First-principles data

## amorphous InGaZnO4 (a-InGaZnO4), O atom (neighbours In at 2.08 Å (which has 5 O), In at 2.08 Å (5 O), In at 2.18 Å (5 O); 2.66 Å from the defect) at an O vacancy (charge +1; the missing O was bonded to 2 In and 2 Zn; nearest metals Zn at 1.9 Å, In at 2.1 Å, In at 2.4 Å, Ga at 3.0 Å and Zn at 3.4 Å)
HSE06 on r2SCAN geometries results
remark: a learned potential made the glass; it may ionize in a larger cell; this form is never the stable one in HSE06
s-like net spin within the atom's PAW radius: 0.006 electrons
p-electron spin moment of the atom within its PAW sphere: 0.040 electrons